Y4Sb3Se [Cmmm] / r²SCAN+rVV10 (remark: 100% if the elements aren't told apart) / share of the equilibrium shape on its main form of face: 68 %